Computed values

1T-MoS<sub>2</sub> | DFT (LDA) | density of states within about 0.2 eV of the Fermi level: 0.420 states/eV per atom
ordered Hf<sub>0.8</sub>Zr<sub>0.2</sub>N (space group R-3m) | DFT-PBEsol | density of states within about 0.2 eV of the Fermi level: 0.315 states/eV per atom
silver telluride AgTe (space group Fm-3m) | SCAN | density of states within about 0.2 eV of the Fermi level: 0.527 states/eV per atom | mean Fermi velocity: 9.433 10⁵ m/s
B2 RhAl | DFT-PBE | density of states within about 0.2 eV of the Fermi level: 0.291 states/eV per atom | mean Fermi velocity: 5.463 10⁵ m/s | shear modulus (Hill average): 90.86 GPa | Young's modulus (Hill average): 236.0 GPa | elastic constant C11: 288.1 GPa | elastic constant C12: 149.5 GPa
rock salt TaC (space group Fm-3m) | DFT-r2SCAN | density of states within about 0.2 eV of the Fermi level: 0.305 states/eV per atom | mean Fermi velocity: 9.953 10⁵ m/s
delafossite CoPdO<sub>2</sub> | DFT-PBEsol | density of states within about 0.2 eV of the Fermi level: 1.058 states/eV per atom | mean Fermi velocity: 1.824 10⁵ m/s
barium calcium vanadium oxide BaCaV<sub>2</sub>O<sub>6</sub> (space group P4/mmm), on the lattice of SrCaV2O6 | DFT-PBE | density of states within about 0.2 eV of the Fermi level: 0.317 states/eV per atom | spin polarisation near the Fermi level: 8.44 %
Ni<sub>3</sub>ISn<sub>2</sub>N (space group R3m), -1.5% uniaxial strain along [1-100], other dimensions held | vdW-DF-cx | density of states within about 0.2 eV of the Fermi level: 0.472 states/eV per atom
zirconium ruthenium silicide ZrRuSi (space group P-62m), +4.5% shear strain between [1-100] and [11-20] | DFT-PBEsol | density of states within about 0.2 eV of the Fermi level: 0.450 states/eV per atom | energy relative to the unstrained cell: 11.49 meV/atom | shear stress: 5.169 GPa
cobalt nickel silicide CoNiSi<sub>4</sub> (space group P4/mmm) | LAK | density of states within about 0.2 eV of the Fermi level: 0.181 states/eV per atom
intermetallic VRh<sub>2</sub>Sn (space group I4/mmm) | SCAN | density of states within about 0.2 eV of the Fermi level: 0.688 states/eV per atom | mean Fermi velocity: 3.108 10⁵ m/s | spin polarisation near the Fermi level: 59.15 % | largest spin moment on one atom: 1.608 μB
tungsten nitride WN (space group P6<sub>3</sub>/mmc) | TPSS | density of states within about 0.2 eV of the Fermi level: 0.321 states/eV per atom
CdGePAs (space group R3m), +4.5% shear strain between [11-20] and [0001] | DFT-PBEsol | density of states within about 0.2 eV of the Fermi level: 0.199 states/eV per atom | energy relative to the unstrained cell: 3.406 meV/atom | shear stress: 0.996 GPa
magnesium lanthanum bismuth oxide MgLa<sub>2</sub>BiO<sub>6</sub> (space group R-3), at 4 GPa | PW91 | density of states within about 0.2 eV of the Fermi level: 0.439 states/eV per atom
intermetallic TiMoRe<sub>2</sub> (space group Fm-3m), -1% biaxial strain in the (110) plane | SCAN | density of states within about 0.2 eV of the Fermi level: 0.292 states/eV per atom | mean Fermi velocity: 4.507 10⁵ m/s | energy relative to the unstrained cell: 5.516 meV/atom | mean in-plane stress, positive in tension: -5.923 GPa
intermetallic Ru<sub>4</sub>Pt (space group P-3m1), -2% biaxial strain in the (0001) plane | LAK | density of states within about 0.2 eV of the Fermi level: 0.834 states/eV per atom